Computed values

compound, space group, case, functional, D(E) averaged from about 0.4 eV below to about 0.4 eV above EF [states/eV per atom]
Mo4C3Si, Pmm2, "neutral Si_C (site 3 of 3), 32-site supercell", HSE06, 0.288